{"formula": "MgAl", "sg": "R3̄m", "case": "-3% uniaxial deformation along [11̄00], cell otherwise fixed", "xc": "MEAM (force field)", "lowest optical phonon frequency at Γ (imaginary shown as negative) [1/cm]": 160.7}
{"formula": "NaSn₃", "sg": "Pm3̄m", "xc": "PBEsol", "lowest optical phonon frequency at Γ (imaginary shown as negative) [1/cm]": 57.20}
{"formula": "chalcopyrite LiGaTe₂", "xc": "LDA", "lowest optical phonon frequency at Γ (imaginary shown as negative) [1/cm]": 41.04}
{"formula": "KTi₂CP", "sg": "P4mm", "case": "(110) in-plane biaxial strain of -2.25%", "xc": "LDA", "lowest optical phonon frequency at Γ (imaginary shown as negative) [1/cm]": 93.37}
{"formula": "In₂AlSbAs₂", "sg": "P3m1", "xc": "revPBE", "lowest optical phonon frequency at Γ (imaginary shown as negative) [1/cm]": 34.85}
{"formula": "trigonal Te", "sg": "P3221", "case": "at 1.5 GPa", "xc": "LDA", "lowest optical phonon frequency at Γ (imaginary shown as negative) [1/cm]": 79.24}
{"formula": "Mg₄GeSnO₈", "sg": "P2/m", "xc": "PBEsol", "lowest optical phonon frequency at Γ (imaginary shown as negative) [1/cm]": 123.8, "mean electronic dielectric constant ε_∞": 3.549, "mean long-wavelength refractive index": 1.884}
{"formula": "BaSrTi₂O₆", "sg": "P4mm", "case": "+2.4% uniaxial deformation along [100], cell otherwise fixed", "xc": "PBE", "lowest optical phonon frequency at Γ (imaginary shown as negative) [1/cm]": -216.3}
{"formula": "ZrTa2N3", "sg": "I4/mmm", "xc": "PBE", "lowest optical phonon frequency at Γ (imaginary shown as negative) [1/cm]": 76.80}
{"formula": "GaAlN₂", "sg": "P3m1", "case": "(0001) in-plane biaxial strain of +3%", "xc": "PET-MAD-S 1.6 (machine-learned potential)", "lowest optical phonon frequency at Γ (imaginary shown as negative) [1/cm]": 196.9}
{"formula": "GdGaO₃", "sg": "C2/m", "xc": "SevenNet-l3i5 (machine-learned potential)", "lowest optical phonon frequency at Γ (imaginary shown as negative) [1/cm]": -68.47}
{"formula": "In₅As₃Sb₂", "sg": "C2", "xc": "PET-OMAD-S+D3(BJ) (machine-learned potential)", "lowest optical phonon frequency at Γ (imaginary shown as negative) [1/cm]": 47.90}
{"formula": "ScAlN₂", "sg": "R3̄m", "case": "(112̄0) in-plane biaxial strain of +2%", "xc": "vdW-DF-cx", "lowest optical phonon frequency at Γ (imaginary shown as negative) [1/cm]": 195.0}
{"formula": "NiCu7", "sg": "C2/m", "xc": "EAM (force field)", "lowest optical phonon frequency at Γ (imaginary shown as negative) [1/cm]": 106.3}
{"formula": "Cd₅Se₄Te", "sg": "Imm2", "xc": "optB88-vdW", "lowest optical phonon frequency at Γ (imaginary shown as negative) [1/cm]": 17.24}
{"formula": "SrSc₂ZrO₆", "sg": "I4̄2m", "xc": "rigid-ion Morse (force field)", "lowest optical phonon frequency at Γ (imaginary shown as negative) [1/cm]": -236.4}
{"formula": "perovskite KNiF₃", "xc": "PBE", "remark": "doubtful", "lowest optical phonon frequency at Γ (imaginary shown as negative) [1/cm]": 136.4}
{"formula": "CsCd₄As₃", "sg": "P4/mmm", "xc": "PET-MAD-S 1.6 (machine-learned potential)", "lowest optical phonon frequency at Γ (imaginary shown as negative) [1/cm]": 40.25}
{"formula": "ZrGeTe", "sg": "P4/nmm", "case": "+2.4% uniaxial deformation along [001], cell otherwise fixed", "xc": "PET-OMat-S+D3(BJ) (machine-learned potential)", "lowest optical phonon frequency at Γ (imaginary shown as negative) [1/cm]": 95.54}
{"formula": "HfZrBr₈", "sg": "P2", "xc": "PET-MAD-S 1.6+D3(BJ) (machine-learned potential)", "lowest optical phonon frequency at Γ (imaginary shown as negative) [1/cm]": 34.52}
{"formula": "La₄N₂S₃", "sg": "Pnnm", "xc": "PBE", "lowest optical phonon frequency at Γ (imaginary shown as negative) [1/cm]": 37.20}
{"formula": "CdSbSnBr", "sg": "Pmmn", "xc": "SevenNet-l3i5 (machine-learned potential)", "lowest optical phonon frequency at Γ (imaginary shown as negative) [1/cm]": -34.33}
{"formula": "K₃Mo₂O₇Cl", "sg": "P6₃/mmc", "xc": "PBEsol", "lowest optical phonon frequency at Γ (imaginary shown as negative) [1/cm]": 16.57, "mean electronic dielectric constant ε_∞": 2.973, "mean long-wavelength refractive index": 1.724, "n_e − n_o": 0.054}
{"formula": "K₂NaBiF₆", "sg": "P4/mmm", "xc": "PET-MAD-S 1.6 (machine-learned potential)", "lowest optical phonon frequency at Γ (imaginary shown as negative) [1/cm]": -61.60}
{"formula": "Mo2S2SeTe", "sg": "P3m1", "case": "+3% biaxial strain in the (0001) plane", "xc": "PET-MAD-S 1.6+D3(BJ) (machine-learned potential)", "lowest optical phonon frequency at Γ (imaginary shown as negative) [1/cm]": 28.40}
{"formula": "Sc₂AlP₃", "sg": "Immm", "xc": "PET-OMat-S (machine-learned potential)", "lowest optical phonon frequency at Γ (imaginary shown as negative) [1/cm]": 84.47}
{"formula": "ZrSnSe₃Te", "case": "nanosheet", "xc": "LDA", "lowest optical phonon frequency at Γ (imaginary shown as negative) [1/cm]": 49.39}
{"formula": "CdZn₃S₄", "sg": "Amm2", "xc": "PBE+D4", "lowest optical phonon frequency at Γ (imaginary shown as negative) [1/cm]": -28.25}
{"formula": "CoV2S2Se2", "sg": "Cm", "xc": "PET-OMat-S (machine-learned potential)", "lowest optical phonon frequency at Γ (imaginary shown as negative) [1/cm]": 126.9}
{"formula": "Ga2PCl", "sg": "R-3m", "xc": "PET-OMat-S (machine-learned potential)", "lowest optical phonon frequency at Γ (imaginary shown as negative) [1/cm]": -107.5}
{"formula": "Rb₂SnF₆", "sg": "P3̄m1", "xc": "PBE", "lowest optical phonon frequency at Γ (imaginary shown as negative) [1/cm]": 35.37, "mean electronic dielectric constant ε_∞": 2.102, "mean long-wavelength refractive index": 1.450, "n_e − n_o": -0.017}
{"formula": "Sn3N4", "sg": "I-43d", "xc": "PBEsol", "lowest optical phonon frequency at Γ (imaginary shown as negative) [1/cm]": 72.35}